Task: estimate the r²SCAN result for Al2 Cu2 Ir1 Pt1 Ti2 in #115.
Answer: ρph(300 K) in the ab plane 74.96 micro-ohm cm, phonon-limited resistivity along the c axis at 300 K 77.46 micro-ohm cm, EPC constant λ 0.638 and electron mean free path at 300 K 2.206 nm

Task: estimate the HSE06+D3 result for Br4 Si1 in #121.
Answer: calculated bandgap energy 5.52 eV

Task: estimate the MS-PBEl result for Nb₃Ru₂Mo₄ intermetallic in #164 (remark: doubtful).
Answer: electronic density of states near the Fermi level (within about 0.2 eV) 0.919 states/eV per atom

Q: What does r²SCAN+SOC give for CaY2Ag2Au in I4mm?
A: The calculated bandgap energy is 0.00 eV.